Crystal  Symmetry  Functional  Remark  Enthalpy of mixing ΔH_mix from the Pmn21 end members Ag₂CdSiS₄ and Ag₂CdGeS₄ [meV/atom]
Ag4Cd2SiGeS8  Pm  CAM-B3LYP  doubtful: it includes the strain energy of another functional's geometry  0.475